First-principles data

When a (110) slab of TiRhCu intermetallic (I4mm) (film 11.1 angstroms in thickness) is calculated with vdW-DF3-opt2, the theoretical band gap Eg is 0.0 eV.

When a (100) slab of beryllium zinc sulfide BeZnS₂ (Pna2₁) (film 9.3 angstroms in thickness) is calculated with WC, the theoretical band gap Eg is 3.1 eV.

When ordered In₀.₇₅Al₀.₂₅Sb₀.₃₇₅P₀.₃₇₅As₀.₂₅ (Cm) is calculated with PBEsol, the theoretical band gap Eg is 0.0 eV.

When the (11-20) surface of Co5Pd3 (P3m1) (5.2 Å film) is calculated with PBEsol, the theoretical band gap Eg is 0.0 eV.

When LaCoRhPt3 (Imma) is calculated with r²SCAN (remark: not the ground state), the theoretical band gap Eg is 0.0 eV.

When a (100)-oriented film of nickel silicide Ni₂Si (approx. thickness 8 Å, Pt instead of the outermost Ni) is calculated with HISS, the theoretical band gap Eg is 0.0 eV.

We ran PBEsol on a (0001) slab of Pd₂Sn₃ intermetallic (P6₃/mmc) (film 6.5 angstroms in thickness) and found that its theoretical band gap Eg is 0.0 eV.

We ran HSE06 on the (010) surface of Mg2Ta2O7 (P-1) (15.4 Å film) and found that its theoretical band gap Eg is 5.6 eV.